{"formula": "rhombohedral Ca2PI", "sg": "R-3m, No. 166", "case": "biaxially strained by -1.6% in the (11-20) plane", "xc": "GGA-PBEsol", "remark": "doubtful", "mean electron effective mass [electron masses]": 0.42}
{"formula": "AlB5N6", "sg": "P31m", "xc": "GGA-PBEsol", "mean electron effective mass [electron masses]": 0.45}
{"formula": "rock-salt MgS", "sg": "Fm-3m, No. 225", "xc": "vdW-DF-cx", "mean electron effective mass [electron masses]": 0.33}
{"formula": "cristobalite-type BAsO4", "sg": "I-4", "xc": "GGA-PBE", "mean electron effective mass [electron masses]": 0.72}
{"formula": "zinc-blende CdS", "sg": "F-43m, No. 216", "case": "pressurized to 4 GPa", "observed": "CdS (P63mc) at ambient pressure: electron mass 0.2 m_e (300 K)", "xc": "GGA-PBE", "mean electron effective mass [electron masses]": 0.13}
{"formula": "hexagonal Na3Sb", "sg": "P63/mmc, No. 194", "xc": "mBJ", "mean electron effective mass [electron masses]": 0.19}
{"formula": "hexagonal Li3As", "sg": "P63/mmc, No. 194", "case": "in the Li3P lattice", "xc": "GGA-PBE", "mean electron effective mass [electron masses]": 0.27}
{"formula": "AlAs", "case": "-3.6% axial strain along [110] at fixed cross-section", "observed": "unstrained AlAs (F-43m): electron mass 0.35 m_e (density-of-states, approximate)", "xc": "r²SCAN", "remark": "doubtful", "mean electron effective mass [electron masses]": 0.31}
{"formula": "trigonal AlYN2", "sg": "P3m1, No. 156", "case": "biaxially strained by +1.5% in the (0001) plane", "xc": "PBEsol+SOC", "mean electron effective mass [electron masses]": 0.24}
{"formula": "zinc-blende BP", "sg": "F-43m", "observed": "electron mass 0.67 m_e (zincblende, 300 K)", "xc": "PBE+D3(BJ)", "mean electron effective mass [electron masses]": 0.30}
{"formula": "tetragonal ordered Sc0.75Al0.25N", "sg": "I4/mmm, No. 139", "case": "biaxially strained by -1% in the (001) plane", "xc": "GGA-PBE", "remark": "doubtful", "mean electron effective mass [electron masses]": 0.20}
{"formula": "tetragonal ordered Ga0.75Al0.25P", "sg": "I-42m, No. 121", "xc": "GLLB-SC", "remark": "doubtful", "mean electron effective mass [electron masses]": 0.38}
{"formula": "hexagonal La2O2S", "sg": "P-3m1", "case": "at 8 GPa", "xc": "GGA-PBEsol", "remark": "doubtful", "mean electron effective mass [electron masses]": 0.90}
{"formula": "fluorite CaF2", "xc": "GGA-PBE", "mean electron effective mass [electron masses]": 0.56}
{"formula": "trigonal ZnBeS2", "sg": "P3m1, No. 156", "xc": "r²SCAN", "mean electron effective mass [electron masses]": 0.47}
{"formula": "cubic SrF2", "sg": "Fm-3m, No. 225", "case": "biaxially strained by +1.5% in the (110) plane", "xc": "r²SCAN", "mean electron effective mass [electron masses]": 0.52}
{"formula": "trigonal Mg2BaSb2", "sg": "P-3m1, No. 164", "xc": "r²SCAN", "mean electron effective mass [electron masses]": 0.34}
{"formula": "rhombohedral SnLi8O6", "sg": "R-3, No. 148", "xc": "GGA-PBE", "mean electron effective mass [electron masses]": 0.61}
{"formula": "orthorhombic ordered Mg0.5Zn0.5S0.5Se0.5", "sg": "Pmm2, No. 25", "case": "biaxially strained by +1.6% in the (010) plane", "xc": "GGA-PBEsol", "mean electron effective mass [electron masses]": 0.17}
{"formula": "wurtzite BN", "case": "pressurized to 10 GPa", "xc": "r²SCAN", "mean electron effective mass [electron masses]": 0.40}
{"formula": "NaCl-type BaSe", "case": "under uniaxial strain of -1.5% in the [110] direction", "xc": "vdW-DF-C09", "remark": "doubtful", "mean electron effective mass [electron masses]": 0.36}
{"formula": "trigonal AlGa2N3", "sg": "P3m1, No. 156", "case": "biaxially strained by +2% in the (0001) plane", "xc": "GGA-PBE", "mean electron effective mass [electron masses]": 0.18}
{"formula": "trigonal ordered Mg0.5Zn0.5Se", "sg": "P3m1, No. 156", "case": "+2% (0001) biaxial strain, out-of-plane dimension fixed", "xc": "LDA", "mean electron effective mass [electron masses]": 0.11}
{"formula": "ZnTe", "case": "pressurized to 1 GPa", "observed": "ZnTe (F-43m) at ambient pressure: electron mass 0.12 m_e (average weighted mass)", "xc": "GGA-PBEsol", "mean electron effective mass [electron masses]": 0.09}
{"formula": "rhombohedral B2AsSb", "sg": "R3m, No. 160", "case": "+1.5% axial strain along [0001] at fixed cross-section", "xc": "RPBE", "mean electron effective mass [electron masses]": 0.31}
{"formula": "ilmenite-type MgSiO3", "xc": "GGA-PBEsol", "mean electron effective mass [electron masses]": 0.39}
{"formula": "wolframite-type TaScO4", "xc": "LDA", "mean electron effective mass [electron masses]": 1.71}
{"formula": "wurtzite ZnO", "sg": "P63mc", "observed": "electron mass 0.27 m_e (mean value)", "xc": "GGA-PBE", "mean electron effective mass [electron masses]": 0.13}
{"formula": "CdTe", "observed": "electron mass 0.1 m_e (zincblende)", "xc": "LAK", "mean electron effective mass [electron masses]": 0.09}
{"formula": "tetragonal Al3PAs2", "sg": "I-4m2, No. 119", "case": "in the Al3PSb2 lattice", "xc": "r²SCAN", "mean electron effective mass [electron masses]": 0.10}
{"formula": "cubic Ag3CuI4", "sg": "P-43m, No. 215", "xc": "GGA-PBEsol", "mean electron effective mass [electron masses]": 0.15}
{"formula": "half-Heusler NiTiGe", "sg": "F-43m, No. 216", "xc": "LDA", "mean electron effective mass [electron masses]": 0.87}